- CoNi2Sb in P4/mmm, neutral Sb vacancy, 32-atom cell: PBEsol+DMFT largest lasting moment of a d shell in the paramagnet 1.085 μB, largest instantaneous moment of a d shell 1.638 μB
- MgMn2F6 in R-3, (0001) surface, 10.1 Å film: PBEsol+DMFT largest lasting moment of a d shell in the paramagnet 4.923 μB, largest instantaneous moment of a d shell 4.931 μB
- Ni6In2C in Fm-3m, (111) surface, 4.3 Å film: PBEsol+DMFT largest lasting moment of a d shell in the paramagnet 0.094 μB, largest instantaneous moment of a d shell 1.031 μB, mass enhancement of the quasiparticles 1.417
- Al5AgCoRu3 in Cm, monoclinic: PBEsol+DMFT largest lasting moment of a d shell in the paramagnet 1.748 μB, largest instantaneous moment of a d shell 1.945 μB
- Mn6CN2 in P-31m, trigonal, Cl substituting for N, substituted fraction x = 1/6: PBEsol+DMFT largest lasting moment of a d shell in the paramagnet 3.044 μB, largest instantaneous moment of a d shell 3.340 μB
- In2Ti3 in R-3m, rhombohedral, (0001)-oriented surface, 9.8 Å thick film: PBEsol+DMFT largest lasting moment of a d shell in the paramagnet 0.473 μB, largest instantaneous moment of a d shell 1.770 μB, mass enhancement of the quasiparticles 1.391
- Pd3Pt2Fe4 in C2/m, monoclinic, (100)-oriented surface, 8.0 Å thick film: PBEsol+DMFT largest lasting moment of a d shell in the paramagnet 2.960 μB, largest instantaneous moment of a d shell 3.051 μB
- Cu3BeS4 in P-43m, cubic: PBEsol+DMFT largest lasting moment of a d shell in the paramagnet 0.027 μB, largest instantaneous moment of a d shell 0.530 μB, mass enhancement of the quasiparticles 1.033
- Li2MnBr4 in Cmmm, Se substituting for Br (5-fold site), 1 in 16: PBEsol+DMFT largest lasting moment of a d shell in the paramagnet 4.867 μB, largest instantaneous moment of a d shell 4.880 μB
- ZnSiO3 in Ibam, orthorhombic, Mn substituting for Zn, substituted fraction x = 1/8: PBEsol+DMFT largest lasting moment of a d shell in the paramagnet 4.839 μB, largest instantaneous moment of a d shell 4.855 μB
- TiMo3C2N2 in P3m1, Si substituting for C (next to 3 Mo and 3 Ti), 1 in 8: PBEsol+DMFT largest lasting moment of a d shell in the paramagnet 0.205 μB, largest instantaneous moment of a d shell 1.740 μB
- Tc2NaKCl12 in R-3m, rhombohedral: PBEsol+DMFT largest lasting moment of a d shell in the paramagnet 1.765 μB, largest instantaneous moment of a d shell 2.340 μB, mass enhancement of the quasiparticles 2.677